Simulation summary

## orthorhombic Cs₂IrOCl₅ (0 0 1) (space group No. 63), 12.9 Å film
LDA results
largest on-site spin moment: 0.946 Bohr magnetons

## ordered Ta₂W₀.₅Mo₀.₅, (110) slab, about 9 Å thick, with Cr for the outermost W
HSE06 results
remark: doubtful
largest on-site spin moment: 3.169 Bohr magnetons

## cubic Ra₂LaOsO₆ (1 1 0) (space group No. 225), 12.2 Å film
r²SCAN results
remark: not the ground state
largest on-site spin moment: 1.566 Bohr magnetons

## cubic Ca₆ZrSe₈ (space group No. 225), neutral calcium self-interstitial (Caᵢ), 30-atom cell
LDA results
largest on-site spin moment: 0.000 Bohr magnetons